Calculated properties

AlGaBaLiNaO$_{2}$N$_{2}$ in P2/m / DFT-r2SCAN / net magnetic moment: 0.00 μB per atom
Bi$_{6}$LaSe$_{2}$ in P$\bar{3}$m1 / r2SCAN+rVV10 / net magnetic moment: 0.00 μB per atom
BeCaGe in P6$_{3}$/mmc / DFT-r2SCAN / net magnetic moment: 0.00 μB per atom
Mg$_{3}$SeS$_{2}$ in Cc / DFT-HSE06 / net magnetic moment: 0.00 μB per atom
Ti6Fe7 in R-3 / DFT-r2SCAN (remark: the magnetic order is undecided) / net magnetic moment: 0.20 μB per atom
inverse spinel nickel aluminate in Imma / r2SCAN+U / net magnetic moment: 0.00 μB per atom
thionyl fluoride (SOF$_{2}$) in P2$_{1}$ / HSE06+D3 / net magnetic moment: 0.00 μB per atom
SnO in R-3 / DFT-r2SCAN / net magnetic moment: 0.00 μB per atom
Sn$_{6}$ZnMg$_{5}$Sb$_{12}$ in I$\bar{4}$ / DFT-r2SCAN / net magnetic moment: 0.00 μB per atom
BiTi$_{3}$ in R$\bar{3}$c / DFT-PBEsol / net magnetic moment: 0.00 μB per atom
Nb$_{10}$Ta$_{5}$Ba$_{2}$O$_{32}$ in R3 / DFT-r2SCAN (remark: the magnetic order is undecided) / net magnetic moment: 0.00 μB per atom
Be$_{3}$Ru in I4mm / DFT-r2SCAN / net magnetic moment: 0.00 μB per atom
Pt$_{2}$NdB$_{2}$C in I4/mmm / DFT-r2SCAN (remark: 4f moments left out) / net magnetic moment: 0.00 μB per atom
Mg$_{3}$SrBaF$_{10}$ in P2$_{1}$/c / DFT-r2SCAN / net magnetic moment: 0.00 μB per atom
KYMg2S4 in R-3m / DFT-HSE06 / net magnetic moment: 0.00 μB per atom
sodium magnesium phosphate (NaMgPO$_{4}$) in P6$_{3}$ / DFT-PBEsol / net magnetic moment: 0.00 μB per atom